First-principles data

- Ti2Mn3Co3O16 [No. 8]: r2SCAN+U hole effective mass at 6° from [101] 8.6 m_0, mh* (∥ b) 31 m_0
- CsRbAgBi [Ama2]: r2SCAN+rVV10 hole eff. mass (a direction) 2.0 m_0, mh* (∥ b) 3.2 m_0, hole effective mass along the c axis 6.5 m_0
- RbCu2I3 [Cmcm]: r2SCAN+rVV10 hole effective mass along the c axis 4.9 m_0, mh* (∥ b) 7.3 m_0, hole eff. mass (a direction) 9.2 m_0
- SnRb2F8 [No. 12]: r²SCAN mh* (∥ b) 7.5 m_0, effective mass of holes at 12° to the bc-plane normal 13 m_0, m* of holes at 12° from the c-axis 46 m_0
- C18H30N8NiO10 [No. 2]: r2SCAN+rVV10 effective mass of holes at 7° to the b-axis 18 m_0, valence-band hole effective mass at an angle of 2° to a 46 m_0
- FeTiRuO6 [P-31c]: r2SCAN+U hole effective mass in the ab plane 3.3 m_0, hole effective mass along the c axis 2.0 m_0
- VSrNaO4 [No. 14]: r²SCAN effective mass of holes at 16° to the bc-plane normal 2.5 m_0, mh* (∥ b) 4.2 m_0, m* of holes at 16° from the c-axis 15 m_0
- C28H24N6 [No. 2]: r2SCAN+rVV10 effective mass of holes at 12° to the b-axis 6.0 m_0, valence-band hole effective mass at an angle of 17° to a 8.1 m_0, effective mass of holes at 20° to the ab-plane normal 19 m_0
- CaCrIrO6 [P-31c]: r²SCAN hole effective mass in the ab plane 4.0 m_0, hole effective mass along the c axis 5.5 m_0
- potassium iron disulfide [No. 15]: r²SCAN m* of holes at 13° from the c-axis 0.76 m_0, mh* (∥ b) 1.4 m_0, effective mass of holes at 13° to the bc-plane normal 6.1 m_0
- Li2CsTeI [No. 107]: r2SCAN+rVV10 hole effective mass in the ab plane 1.1 m_0, hole effective mass along the c axis 27 m_0
- Ca2GeTe3 [No. 71]: r2SCAN+rVV10 mh* (∥ b) 0.069 m_0, hole eff. mass (a direction) 1.9 m_0, hole effective mass along the c axis 5.3 m_0
- CrLiRb2Br6 [No. 164]: r2SCAN+U+rVV10 hole effective mass in the ab plane 1.1 m_0, hole effective mass along the c axis 2.3 m_0
- silver indium ditelluride [No. 33]: r2SCAN+rVV10 hole eff. mass (a direction) 0.39 m_0, mh* (∥ b) 0.89 m_0, hole effective mass along the c axis 1.1 m_0
- PdPr2RaO5 [No. 127]: r²SCAN hole effective mass in the ab plane 5.8 m_0, hole effective mass along the c axis 2.9 m_0
- zinc telluride [No. 164]: r2SCAN+rVV10 hole effective mass in the ab plane 0.62 m_0, hole effective mass along the c axis 1.8 m_0; vs expt.: ZnTe (zinc blende, F-43m): hole mass = 0.6 m_e (single value)
- Cs3NaW2O8 [P-3m1]: r²SCAN hole effective mass in the ab plane 20 m_0, hole effective mass along the c axis 4.4 m_0
- Li4Mn3Fe(BO3)4 [P1]: r2SCAN+U m*h (∥ [110]) 44 m_0
- ordered SnBr0.5Cl1.5 [No. 12]: r2SCAN+rVV10 hole effective mass at 13° from [101] 2.3 m_0, mh* (∥ b) 4.5 m_0, hole effective mass at 10° from [10−1] 5.2 m_0
- Ca2C3 [No. 43]: r²SCAN hole effective mass along the c axis 0.89 m_0, hole eff. mass (a direction) 8.8 m_0, mh* (∥ b) 25 m_0
- GaFeNd3S7 [No. 173]: r²SCAN hole effective mass in the ab plane 26 m_0, hole effective mass along the c axis 1.7 m_0
- Ga2AgNaS4 [No. 82]: r²SCAN hole effective mass in the ab plane 2.0 m_0, hole effective mass along the c axis 9.5 m_0
- MoP2O8 [No. 18]: r2SCAN+rVV10 mh* (∥ b) 37 m_0
- Cs4HBrCl2 [P2/m]: r2SCAN+rVV10 mh* (∥ b) 5.5 m_0, hole effective mass at 2° from [10−1] 29 m_0
- CoNa4O4 [No. 2]: r2SCAN+U hole effective mass at 11° from [11−1] 2.9 m_0, valence-band hole effective mass at an angle of 25° to a 17 m_0
- SrB2Se4 [Cc]: r²SCAN hole effective mass at 9° from [101] 1.2 m_0, mh* (∥ b) 1.4 m_0, hole effective mass at 5° from [10−1] 3.6 m_0
- C6H8Cl2N4 [No. 15]: r2SCAN+rVV10 hole effective mass along the c axis 1.4 m_0, mh* (∥ b) 2.0 m_0, mh* normal to the bc plane 38 m_0
- LaPd2F8 [C2/m]: r²SCAN hole effective mass along the c axis 6.9 m_0, mh* normal to the bc plane 48 m_0
- CrGaCdO4 [No. 74]: r2SCAN+U mh* (∥ b) 2.2 m_0, hole eff. mass (a direction) 2.5 m_0
- C6H4Cl2O2 [No. 14]: r2SCAN+rVV10 hole eff. mass (a direction) 2.8 m_0
- TcGdLi4O6 [No. 5]: r²SCAN hole eff. mass (a direction) 4.7 m_0, mh* (∥ b) 37 m_0, effective hole mass along the ab-plane normal 43 m_0
- ordered EuI1.5Br0.5 [No. 156]: r2SCAN+rVV10 hole effective mass in the ab plane 13 m_0